DFT results

1. TiZrHf2S8, neutral Vac_S (next to 1 Hf and 2 Ti) in a sheet, 36 atoms per supercell: PBE work function 5.09 eV